DFT results

Ni3TiSi8 (C2/m, No. 12), substitutional Sb on the Si site (site 2 of 4), 1 in 24 by r²SCAN+SOC (remark: doubtful: it includes the strain energy of another functional's geometry) → substitution energy E_sub 2.03 eV
(110)-oriented cadmium sulfide surface (P42/mnm, No. 136), 12.5 Å film by N12-SX → computed min. direct gap 0.584 eV [observed: bulk CdS (P63mc): band gap 2.4 eV (295 K)]
ScYSe2 (R3m, No. 160) by PET-OMat-S (machine-learned potential) (remark: without LO-TO splitting) → highest-frequency Γ mode without LO–TO splitting 232 cm^-1
Ni2RhSc3Ge3 (Amm2, No. 38) by PBEsol → optical reflectivity at a wavelength of 589 nm 47.43 %, refractive index n (λ = 589 nm) 3.399, extinction coefficient κ (λ = 589 nm) 2.552, refractive index n (λ = 193 nm) 1.672, extinction coefficient κ (λ = 193 nm) 1.993